First-principles data

Crystal	Symmetry	Case	Functional	Remark	m<sub>h</sub>* (harmonic average over directions) [m₀]
HfZrTi<sub>2</sub>O<sub>8</sub>	C222, No. 21	-2% (100) biaxial strain	DFT (PBE)	doubtful	2.467